DFT results

We ran r2SCAN on Na impurity at the Σ9 (114)[1-10] symmetric tilt grain boundary in body-centered cubic Mo (substituting for Mo 2.9 Å from the boundary plane, one solute atom per 0.84 nm²) (remark: this method missed its lab check) and found that its segregation energy from a substitutional site in bulk Mo (negative if bound) is -0.04 eV.